titanium arsenide (TiAs) (space group P6₃/mmc, #194), oxygen interstitial | r2SCAN | binding energy of an extra oxygen atom to the host lattice: 1.25 eV | ΔV on adding one O atom: 8.5 Å^3 | net cell magnetic moment change ΔM for one added O atom: 1.37 Bohr magnetons
Ti-Nb-Al compound Ti₃NbAl₂ (space group P3̄m1, #164), oxygen interstitial | r2SCAN | binding energy of an extra oxygen atom to the host lattice: 4.33 eV | ΔV on adding one O atom: 6.0 Å^3
HT-TiPtGe, oxygen interstitial | r2SCAN | binding energy of an extra oxygen atom to the host lattice: 1.79 eV | ΔV on adding one O atom: 9.1 Å^3 | net cell magnetic moment change ΔM for one added O atom: 0.00 Bohr magnetons
niobium rhenium boride (Nb₁₁ReB₁₂) (space group Pm, #6), oxygen interstitial | r2SCAN | binding energy of an extra oxygen atom to the host lattice: 0.04 eV | ΔV on adding one O atom: 9.7 Å^3 | net cell magnetic moment change ΔM for one added O atom: 0.00 Bohr magnetons
schafarzikite-type CoAs₂O₄, native oxygen interstitial | r2SCAN+U | binding energy of an extra oxygen atom to the host lattice: 1.03 eV | ΔV on adding one O atom: 3.3 Å^3 | net cell magnetic moment change ΔM for one added O atom: 0.00 Bohr magnetons | abs(ΔV) for one added O atom: 3.3 Å^3
Ba₂SrFe₂TiO₈ (space group P4/mmm, #123), native oxygen interstitial | r2SCAN+U (remark: may include the filling of a band) | binding energy of an extra oxygen atom to the host lattice: 0.27 eV
ordered Ba₀.₂₅Sr₂.₇₅Fe₂O₆ (space group C2/m, #12), native oxygen interstitial | r2SCAN (remark: may include the filling of a band) | binding energy of an extra oxygen atom to the host lattice: 1.20 eV
TiGeSb (space group Pnma, #62), oxygen interstitial | r2SCAN | binding energy of an extra oxygen atom to the host lattice: 1.92 eV | ΔV on adding one O atom: 12.1 Å^3 | net cell magnetic moment change ΔM for one added O atom: 0.00 Bohr magnetons